Calculated properties

amorphous InGaZnO4 quenched at 270 K/ps, Ga atom (neighbours O at 1.85, 1.87 and 1.93 Å; H at 1.57 Å; nearest metal Zn at 3.00 Å; 1.57 Å from the defect) at an O vacancy holding one H (charge -1; as H on metal; the missing O was bonded to 2 In, 1 Ga and 1 Zn; nearest metals In at 1.9 Å, Ga at 1.9 Å, Zn at 2.0 Å, In at 2.7 Å and Ga at 3.6 Å) by HSE06 on r2SCAN geometries (remark: such values missed their lab check; a learned potential made the glass; it may ionize in a larger cell; metals trap two of the electrons, and in HSE06 such forms are almost never as stable as charge +1) → NQCC C_Q for Ga-71 22.1 MHz, EFG tensor asymmetry 0.84